When In$_{Sb}$ in rhombohedral antimony telluride (in the growth that favours it most, with chemical potentials relative to the elements of -0.72 eV for In and 0 eV for Sb) is calculated with r²SCAN+rVV10 with HSE06 band edges (remark: an unsure finite-size correction; not checked against measurements), the formation energy with Fermi level at valence band top (charge 0) is 0.11 eV and the formation energy with Fermi level in mid gap is 0.11 eV.

We ran ωB97X-D3(BJ) on gaseous SnMe3(dmp) (name: (3-dimethylaminopropyl)trimethyltin) and found that its zero-point energy is 7.565 eV.